Simulation summary

- Ge1 N6 Si2 Zn3 (C2/m): DFT-PBEsol volume 8.9 Å³ per atom
- Ga4 S1 Se2 Te1 (P2/m): PET-OMat-S+D3(BJ) (machine-learned potential) volume 25.2 Å³ per atom
- Al2 As5 Ga3 (Cm): PBE+D3(BJ) volume 23.0 Å³ per atom
- Na8Mg3InPb4 (P-6m2): DFT-PBE volume 30.1 Å³ per atom